Calculated properties

[HSE06] Hg₂Cd₃S₄Se [#119]: density ρ = 5.941 g/cm^3, nearest-neighbor distance averaged over all atoms = 2.569 Å, cell length a = 4.215 Å, lattice parameter c = 29.75 Å, average distance from the Cd site to its 4 nearest neighbors = 2.586 Å
[PBEsol] V7Mo2 [C2/m], +1.5% biaxial strain in the (100) plane: N(E) within ~0.2 eV of E_F = 1.336 states/eV per atom, energy relative to the unstrained structure = 6.039 meV per atom, mean in-plane stress σ_∥ (positive = tensile) = 4.856 GPa
[PBEsol] CaCrRh₂ [#123]: N(E) within ~0.2 eV of E_F = 0.801 states/eV per atom, ⟨v_F⟩ = 3.161 10⁵ m/s, spin polarisation near the Fermi level = 36.65 %, largest local spin magnetic moment μ_spin = 1.921 Bohr magnetons, MAE per atom (> 0 for easy axis) = 0.067 meV per atom, K_u = 0.681 MJ/m³
[PBEsol] Ti4AlPbC2 [P-6m2]: N(E) within ~0.2 eV of E_F = 0.346 states/eV per atom
[r²SCAN] Gd3Pt2AuIn3 [P-62m], on the lattice of La3Pt2AuIn3: total magnetic moment per atom = 2.47 μB per atom
[PBEsol] Ag₂CuSn [#156]: N(E) within ~0.2 eV of E_F = 0.345 states/eV per atom
[r²SCAN] V4ZnAlC2 [P-6m2], +3% uniaxial strain along [1-100], other dimensions held (remark: doubtful): energy relative to the unstrained structure = 10.92 meV per atom
[MACE-MPA-0 (machine-learned potential)] SrAuGa₆ [#123]: elastic tensor component C44 = 30.47 GPa, Voigt-Reuss-Hill Poisson ratio ν_VRH = 0.316, aggregate compressional wave velocity V_P = 3.584 km s⁻¹, transverse sound velocity v_t of the polycrystalline aggregate = 1.860 km s⁻¹, elastic-constant Debye temperature T_D = 224.4 K
[r²SCAN] Mg₃Sn₂ZnO₆ [#99]: effective mass of electrons = 0.37 m0
[PBEsol] Cu₃CS₄ [#121], uniaxial [001] strain of +1%: volume per atom = 15.0 Å³ per atom
[MS0] tetragonal ZnV₂O₄: total magnetic moment per atom = 0.00 μB per atom
[HSE03] Ti3W3C4 [P3m1]: N(E) within ~0.2 eV of E_F = 0.535 states/eV per atom
[RPA@r²SCAN] BaMoS₃ [#221]: formation enthalpy = -1.32 eV atom⁻¹
[MACE-MPA-0 (machine-learned potential)] Pb₂ZrSnO₆ [#99]: formation enthalpy = -2.06 eV atom⁻¹
[HSE06] TaCuSi [#194], lattice fixed to that of HfCuSi: elastic tensor component C33 = 131.9 GPa, elastic tensor component C44 = 82.03 GPa, Voigt-Reuss-Hill Poisson ratio ν_VRH = 0.352, aggregate compressional wave velocity V_P = 4.391 km s⁻¹, transverse sound velocity v_t of the polycrystalline aggregate = 2.100 km s⁻¹, elastic-constant Debye temperature T_D = 282.8 K
[HISS] Nb₂Mo₅ [#12], -1.5% (001) biaxial strain: theoretical band-gap energy = 0.00 eV
[PET-OMat-S (machine-learned potential)] MoMnAs [P-43m]: transverse sound velocity v_t of the polycrystalline aggregate = 2.724 km s⁻¹, elastic-constant Debye temperature T_D = 364.0 K
[r²SCAN] InAl₂AsSb₂ [#8]: volume per atom = 28.8 Å³ per atom
[MACE-MPA-0 (machine-learned potential)] Sc₄BiS₃ [#139]: volume per atom = 20.3 Å³ per atom
[LDA] CeLi2Au3 [P4/mmm]: N(E) within ~0.2 eV of E_F = 1.006 states/eV per atom
[HSE06] Pb₂NbIrO₆ [#225], lattice fixed to that of Ba₂NbIrO₆ (remark: doubtful): harmonic average of the effective mass of holes over crystal directions = 1.698 m0
[LDA] Ag2PbSiSe2Te2 [C2]: effective mass of electrons = 0.46 m0
[MACE-MPA-0 (machine-learned potential)] HfTa7 [P4/mmm]: elastic tensor component C44 = 36.27 GPa, Voigt-Reuss-Hill Poisson ratio ν_VRH = 0.426, aggregate compressional wave velocity V_P = 3.625 km s⁻¹, transverse sound velocity v_t of the polycrystalline aggregate = 1.304 km s⁻¹, elastic-constant Debye temperature T_D = 166.0 K
[BEEF-vdW] Ti3NbC2N2 [R3m]: N(E) within ~0.2 eV of E_F = 0.383 states/eV per atom